Calculated properties

the gas-phase protolysis NbCl3I2 + HI → NbCl2I3 + HCl by transition-state theory with Eckart tunneling on CCSD(T)//ωB97X-D3(BJ) (remark: the same calculation in ωB97M-V missed its lab check on rates; its basis overbinds saddles with such heavy atoms, so the barrier is probably too low) -> log10 k at 100 °C (high-pressure limit, k in cm³ molecule⁻¹ s⁻¹) -17.3, log10 k at 200 °C (high-pressure limit, k in cm³ molecule⁻¹ s⁻¹) -16.5, log10 k at 300 °C (high-pressure limit, k in cm³ molecule⁻¹ s⁻¹) -16.0, log10 k at 400 °C (high-pressure limit, k in cm³ molecule⁻¹ s⁻¹) -15.7
gas-phase reaction HfCp2Cl2 + SiH(OSiH3)3 → HfHCpCl2 + Si(OSiH3)3(cyclo[CHCHCHCHCH]), second reactant: a molecular model of a hydride; surface modeled: silica by transition-state theory with Eckart tunneling on ωB97M-V//ωB97X-D3(BJ) (remark: not checked against measurements) -> log10 k at 100 °C (high-pressure limit, k in cm³ molecule⁻¹ s⁻¹) -40.1, log10 k at 200 °C (high-pressure limit, k in cm³ molecule⁻¹ s⁻¹) -35.2, log10 k at 300 °C (high-pressure limit, k in cm³ molecule⁻¹ s⁻¹) -31.9, log10 k at 400 °C (high-pressure limit, k in cm³ molecule⁻¹ s⁻¹) -29.6
the gas-phase protolysis W(CH3O)Cl5 + CH3OH → W(CH3O)2Cl4 + HCl by transition-state theory with Eckart tunneling on ωB97M-V//ωB97X-D3(BJ) (ωB97X-V for some structures) (remark: this method missed its lab check on rates; part of the path wasn't followed, so the barrier may be higher) -> log10 k at 100 °C (high-pressure limit, k in cm³ molecule⁻¹ s⁻¹) -23.6, log10 k at 200 °C (high-pressure limit, k in cm³ molecule⁻¹ s⁻¹) -21.8, log10 k at 300 °C (high-pressure limit, k in cm³ molecule⁻¹ s⁻¹) -20.6, log10 k at 400 °C (high-pressure limit, k in cm³ molecule⁻¹ s⁻¹) -19.8
protolytic ligand substitution of AlH(CH$_{3}$)$_{2}$(g) with (CH$_{3}$)$_{3}$CNH$_{2}$(g) that produces Al((CH$_{3}$)$_{3}$CNH)(CH$_{3}$)$_{2}$(g) and releases H$_{2}$(g) by transition-state theory with Eckart tunneling on ωB97M-V//ωB97X-D3(BJ) (remark: this method missed its lab check on rates) -> log10 k at 100 °C (high-pressure limit, k in cm³ molecule⁻¹ s⁻¹) -15.9, log10 k at 200 °C (high-pressure limit, k in cm³ molecule⁻¹ s⁻¹) -15.7, log10 k at 300 °C (high-pressure limit, k in cm³ molecule⁻¹ s⁻¹) -15.6, log10 k at 400 °C (high-pressure limit, k in cm³ molecule⁻¹ s⁻¹) -15.5
reaction of SiBr$_{4}$ with CH$_{3}$SH to form SiBr$_{3}$SCH$_{3}$ and HBr in the gas phase by transition-state theory with Eckart tunneling on PW6B95-D3(BJ)//ωB97X-D3(BJ) (remark: the same calculation in ωB97M-V missed its lab check on rates; part of the path wasn't followed, so the barrier may be higher) -> log10 k at 100 °C (high-pressure limit, k in cm³ molecule⁻¹ s⁻¹) -28.9, log10 k at 200 °C (high-pressure limit, k in cm³ molecule⁻¹ s⁻¹) -25.8, log10 k at 300 °C (high-pressure limit, k in cm³ molecule⁻¹ s⁻¹) -23.7, log10 k at 400 °C (high-pressure limit, k in cm³ molecule⁻¹ s⁻¹) -22.3
the gas-phase oxygen transfer Ir(Me-amd)(CO)2 + N2O → IrO(Me-amd)(CO)2 + N2, Me-amd: N,N'-dimethylacetamidinate by transition-state theory with Eckart tunneling on PW6B95-D3(BJ)//ωB97X-D3(BJ) (remark: the same calculation in ωB97M-V missed its lab check on rates; spin-contaminated; a far lower saddle may exist) -> log10 k at 100 °C (high-pressure limit, k in cm³ molecule⁻¹ s⁻¹) -37.6, log10 k at 200 °C (high-pressure limit, k in cm³ molecule⁻¹ s⁻¹) -32.5, log10 k at 300 °C (high-pressure limit, k in cm³ molecule⁻¹ s⁻¹) -29.2, log10 k at 400 °C (high-pressure limit, k in cm³ molecule⁻¹ s⁻¹) -26.8
the gas-phase protolysis RuCp2 + CH3CH2OH → Ru(CH3CH2O)Cp + CpH by transition-state theory with Eckart tunneling on ωB97M-V//ωB97X-D3(BJ) (remark: this method missed its lab check on rates) -> log10 k at 100 °C (high-pressure limit, k in cm³ molecule⁻¹ s⁻¹) -43.1, log10 k at 200 °C (high-pressure limit, k in cm³ molecule⁻¹ s⁻¹) -36.8, log10 k at 300 °C (high-pressure limit, k in cm³ molecule⁻¹ s⁻¹) -32.7, log10 k at 400 °C (high-pressure limit, k in cm³ molecule⁻¹ s⁻¹) -29.9
the gas-phase protolysis GeCl3I + HI → GeCl2I2 + HCl by transition-state theory with Eckart tunneling on r²SCAN-D4//ωB97X-D3(BJ) (remark: the same calculation in ωB97M-V missed its lab check on rates) -> log10 k at 100 °C (high-pressure limit, k in cm³ molecule⁻¹ s⁻¹) -29.6, log10 k at 200 °C (high-pressure limit, k in cm³ molecule⁻¹ s⁻¹) -26.2, log10 k at 300 °C (high-pressure limit, k in cm³ molecule⁻¹ s⁻¹) -23.9, log10 k at 400 °C (high-pressure limit, k in cm³ molecule⁻¹ s⁻¹) -22.2
the gas-phase protolysis BCl(OH)2 + H2O → B(OH)3 + HCl by transition-state theory with Eckart tunneling on PW6B95-D3(BJ)//ωB97X-D3(BJ) (remark: the same calculation in ωB97M-V missed its lab check on rates) -> log10 k at 100 °C (high-pressure limit, k in cm³ molecule⁻¹ s⁻¹) -20.5, log10 k at 200 °C (high-pressure limit, k in cm³ molecule⁻¹ s⁻¹) -19.0, log10 k at 300 °C (high-pressure limit, k in cm³ molecule⁻¹ s⁻¹) -17.9, log10 k at 400 °C (high-pressure limit, k in cm³ molecule⁻¹ s⁻¹) -17.1
gas-phase protolysis Hf(N(CH3)2)3Cp + CH3OH → Hf(N(CH3)2)3(CH3O) + CpH by transition-state theory with Eckart tunneling on PW6B95-D3(BJ)//ωB97X-D3(BJ) (remark: the same calculation in ωB97M-V missed its lab check on rates; part of the path wasn't followed, so the barrier may be higher) -> log10 k at 100 °C (high-pressure limit, k in cm³ molecule⁻¹ s⁻¹) -23.1, log10 k at 200 °C (high-pressure limit, k in cm³ molecule⁻¹ s⁻¹) -21.4, log10 k at 300 °C (high-pressure limit, k in cm³ molecule⁻¹ s⁻¹) -20.3, log10 k at 400 °C (high-pressure limit, k in cm³ molecule⁻¹ s⁻¹) -19.4
gas-phase ligand exchange NbH3Cp2 + AlCl3 → NbH3CpCl + AlCpCl2 by transition-state theory with Eckart tunneling on ωB97M-V//ωB97X-D3(BJ) (remark: not checked against measurements; the pair may be trapped as a complex) -> log10 k at 100 °C (high-pressure limit, k in cm³ molecule⁻¹ s⁻¹) -26.2, log10 k at 200 °C (high-pressure limit, k in cm³ molecule⁻¹ s⁻¹) -23.6, log10 k at 300 °C (high-pressure limit, k in cm³ molecule⁻¹ s⁻¹) -22.1, log10 k at 400 °C (high-pressure limit, k in cm³ molecule⁻¹ s⁻¹) -21.0
the gas-phase oxidative addition Pt(CH3)2(cod) + SiH2Cl2 → Pt(SiH2Cl)(CH3)2(cod)Cl, cod: 1,5-cyclooctadiene by transition-state theory with Eckart tunneling on ωB97M-V//ωB97X-D3(BJ) (remark: this method missed its lab check on rates; part of the path wasn't followed, so the barrier may be higher; may be far slower at low pressure) -> log10 k at 100 °C (high-pressure limit, k in cm³ molecule⁻¹ s⁻¹) -28.0, log10 k at 200 °C (high-pressure limit, k in cm³ molecule⁻¹ s⁻¹) -25.3, log10 k at 300 °C (high-pressure limit, k in cm³ molecule⁻¹ s⁻¹) -23.5, log10 k at 400 °C (high-pressure limit, k in cm³ molecule⁻¹ s⁻¹) -22.3
gas-phase ligand-exchange reaction SnH$_{3}$(CH$_{3}$) + BH$_{3}$ → SnH$_{4}$ + BH$_{2}$CH$_{3}$ by transition-state theory with Eckart tunneling on PBE0-D3(BJ)//ωB97X-D3(BJ) (remark: not checked against measurements) -> log10 k at 100 °C (high-pressure limit, k in cm³ molecule⁻¹ s⁻¹) -16.9, log10 k at 200 °C (high-pressure limit, k in cm³ molecule⁻¹ s⁻¹) -16.1, log10 k at 300 °C (high-pressure limit, k in cm³ molecule⁻¹ s⁻¹) -15.5, log10 k at 400 °C (high-pressure limit, k in cm³ molecule⁻¹ s⁻¹) -15.1
the gas-phase ligand exchange Cu(hfac)(cod) + AlH3 → CuH(cod) + AlH2(hfac), cod: 1,5-cyclooctadiene, hfac: hexafluoroacetylacetonate by transition-state theory with Eckart tunneling on r²SCAN-D4//ωB97X-D3(BJ) (remark: not checked against measurements; in ωB97M-V at 300 °C it's limited by collisions, so only an upper bound; overstated, as the saddle lies below the reactants) -> log10 k at 100 °C (high-pressure limit, k in cm³ molecule⁻¹ s⁻¹) -9.4, log10 k at 200 °C (high-pressure limit, k in cm³ molecule⁻¹ s⁻¹) -9.3, log10 k at 300 °C (high-pressure limit, k in cm³ molecule⁻¹ s⁻¹) -9.3, log10 k at 400 °C (high-pressure limit, k in cm³ molecule⁻¹ s⁻¹) -9.3
gas-phase silylation Rh(EtCp)(cod) + SiH4 → Rh(SiH3)(cod) + EtCpH, EtCpH: 1-ethylcyclopentadiene, cod: 1,5-cyclooctadiene by transition-state theory with Eckart tunneling on PW6B95-D3(BJ)//ωB97X-D3(BJ) (remark: not checked against measurements; part of the path wasn't followed, so the barrier may be higher; a lower saddle may exist) -> log10 k at 100 °C (high-pressure limit, k in cm³ molecule⁻¹ s⁻¹) -32.5, log10 k at 200 °C (high-pressure limit, k in cm³ molecule⁻¹ s⁻¹) -28.3, log10 k at 300 °C (high-pressure limit, k in cm³ molecule⁻¹ s⁻¹) -25.6, log10 k at 400 °C (high-pressure limit, k in cm³ molecule⁻¹ s⁻¹) -23.7
the gas-phase ligand exchange WH(O)Cl3 + SiH4 → WH2(O)Cl2 + SiH3Cl by transition-state theory with Eckart tunneling on r²SCAN-D4//ωB97X-D3(BJ) (ωB97X-V for some structures) (remark: not checked against measurements; part of the path wasn't followed, so the barrier may be higher) -> log10 k at 100 °C (high-pressure limit, k in cm³ molecule⁻¹ s⁻¹) -24.3, log10 k at 200 °C (high-pressure limit, k in cm³ molecule⁻¹ s⁻¹) -22.1, log10 k at 300 °C (high-pressure limit, k in cm³ molecule⁻¹ s⁻¹) -20.6, log10 k at 400 °C (high-pressure limit, k in cm³ molecule⁻¹ s⁻¹) -19.5